First-principles data

We ran PBE0@PBE on SrHfC3N6 [R3] (+0.75% shear strain between [0001] and [1-100]) and found that its theoretical E_g is 5.70 eV.
We ran HSE06@PBE on AlBN2 [Amm2] (at 6 GPa) and found that its theoretical E_g is 4.00 eV.
When NbIr3 [Pm-3m] (on the lattice of ZrIr3) is calculated with RPBE, the theoretical E_g is 0.00 eV.
When CdZn3S3Se [Cm] (+1.6% biaxial strain in the (001) plane) is calculated with PBE0@PBE, the theoretical E_g is 3.16 eV.
When InTaO4 [I41/amd] is calculated with HSE06@PBE, the theoretical E_g is 4.27 eV.
We ran PW91 on CuGaSi [F-43m] (on the lattice of AgGaSi) and found that its theoretical E_g is 0.00 eV.
When GeSi3 [Imm2] (+1.5% (010) biaxial strain, out-of-plane dimension fixed) is calculated with LDA, the theoretical E_g is 0.26 eV.
We ran LDA on ReMoSe4 [P-6m2] (under 4.5 GPa) and found that its theoretical E_g is 0.00 eV.
We ran GLLB-SC on CdSnBr4 [P4/nmm] and found that its theoretical E_g is 1.01 eV.
We ran PBE on tetragonal Ruddlesden-Popper Sr3Hf2O7 [I4/mmm] (at 7.5 GPa) and found that its theoretical E_g is 3.73 eV.
When AlGaAs2 [P3m1] (+3.6% (0001) biaxial strain, out-of-plane dimension fixed) is calculated with GW (G₀W₀@PBEsol), the theoretical E_g is 1.17 eV.
We ran r²SCAN on RbLuTi2O6 [Amm2] (on the lattice of KLuTi2O6) and found that its theoretical E_g is 2.70 eV.